DFT results

Compound  Symmetry  Case  Theory  Remark  ΔE_sub [eV]
orthorhombic YScInN₃  Imm2, orthorhombic  Ti substituting for In (TiIn), 1 in 9  r2SCAN meta-GGA  -  -3.09
tetragonal Ti₂AuCuSi₄  P4̄m2, tetragonal  Hf substituting for Ti (HfTi), 1 in 8  DFT (PBE)  doubtful: it includes the strain energy of another functional's geometry  -0.10